{"formula": "vacant oxygen site to which H and F have been added near the boundary between an amorphous SiO2 film and the underlying amorphous InGaZnO4 (model #2)", "case": "5.7 Å into the amorphous SiO2 from interface 1", "xc": "hybrid DFT (HSE06)", "remark": "one site in one model; not checked against measurements", "binding energy (positive if bound) relative to a free H atom and a free F atom (charge 0 before and after) [eV]": 7.92, "binding energy (positive if bound) relative to a free H atom and a free F atom (Fermi level at the VBM of amorphous InGaZnO4) [eV]": 4.64, "binding energy (positive if bound) relative to a free H atom and a free F atom (Fermi level at mid-gap of amorphous InGaZnO4) [eV]": 7.26, "binding energy (positive if bound) relative to a free H atom and a free F atom (Fermi level at the CBM of amorphous InGaZnO4) [eV]": 7.92}
{"formula": "single oxygen vacancy co-decorated with H and F near the amorphous Al2O3/amorphous InGaZn4O7 heterointerface", "case": "0.2 Å into the amorphous Al2O3 from interface 1", "xc": "HISS", "remark": "one site in one model; a nearby site is lower; a lower state of another sort isn't counted; a lower structure may be missing; not checked against measurements", "binding energy (positive if bound) relative to a free H atom and a free F atom (charge +2 before and after) [eV]": 8.10, "binding energy (positive if bound) relative to a free H atom and a free F atom (Fermi level at the VBM of amorphous InGaZn4O7) [eV]": 8.10, "binding energy (positive if bound) relative to a free H atom and a free F atom (Fermi level at mid-gap of amorphous InGaZn4O7) [eV]": 8.10}
{"formula": "single oxygen vacancy co-decorated with H and F near the amorphous HfO2/amorphous InGa3Zn2O8 heterointerface", "case": "0.7 Å into the amorphous InGa3Zn2O8 from interface 1", "xc": "hybrid DFT (HSE06)", "remark": "one site in one model; a nearby site is lower; a lower state of another sort isn't counted; a lower structure may be missing; not checked against measurements", "binding energy (positive if bound) relative to a free H atom and a free F atom (charge +2 before and after) [eV]": 7.08, "binding energy (positive if bound) relative to a free H atom and a free F atom (Fermi level at the VBM of amorphous InGa3Zn2O8) [eV]": 7.08, "binding energy (positive if bound) relative to a free H atom and a free F atom (Fermi level at mid-gap of amorphous InGa3Zn2O8) [eV]": 7.08, "binding energy (positive if bound) relative to a free H atom and a free F atom (Fermi level at the CBM of amorphous InGa3Zn2O8) [eV]": 7.08}
{"formula": "single oxygen vacancy co-decorated with H and F near the amorphous Al2O3/amorphous InGaZnO4 heterointerface", "case": "0.6 Å into the amorphous Al2O3 from interface 1", "xc": "DFT (r2SCAN)", "remark": "one site in one model; a lower structure may be missing; not checked against measurements", "binding energy (positive if bound) relative to a free H atom and a free F atom (charge +2 before and after) [eV]": 8.21, "binding energy (positive if bound) relative to a free H atom and a free F atom (Fermi level at the VBM of amorphous InGaZnO4) [eV]": 8.21, "binding energy (positive if bound) relative to a free H atom and a free F atom (Fermi level at mid-gap of amorphous InGaZnO4) [eV]": 8.21, "binding energy (positive if bound) relative to a free H atom and a free F atom (Fermi level at the CBM of amorphous InGaZnO4) [eV]": 8.21}
{"formula": "single oxygen vacancy co-decorated with H and F near the amorphous HfO2/amorphous In2O3 heterointerface", "case": "0.6 Å into the amorphous In2O3 from interface 1", "xc": "HISS", "remark": "one site in one model; a lower structure may be missing; its depth differs with its charge; not checked against measurements", "binding energy (positive if bound) relative to a free H atom and a free F atom (charge +2 before and after) [eV]": 8.27, "binding energy (positive if bound) relative to a free H atom and a free F atom (Fermi level at the VBM of amorphous In2O3) [eV]": 8.27, "binding energy (positive if bound) relative to a free H atom and a free F atom (Fermi level at mid-gap of amorphous In2O3) [eV]": 8.27}
{"formula": "an O vacancy with added H and F near the interface of amorphous HfO2 on amorphous In3GaZn2O8", "case": "0.1 Å into the amorphous HfO2 from interface 1", "xc": "hybrid DFT (HSE06)", "remark": "one site in one model; a lower structure may be missing; not checked against measurements", "binding energy (positive if bound) relative to a free H atom and a free F atom (charge +2 before and after) [eV]": 7.21, "binding energy (positive if bound) relative to a free H atom and a free F atom (Fermi level at the VBM of amorphous In3GaZn2O8) [eV]": 7.21, "binding energy (positive if bound) relative to a free H atom and a free F atom (Fermi level at mid-gap of amorphous In3GaZn2O8) [eV]": 7.21, "binding energy (positive if bound) relative to a free H atom and a free F atom (Fermi level at the CBM of amorphous In3GaZn2O8) [eV]": 7.21}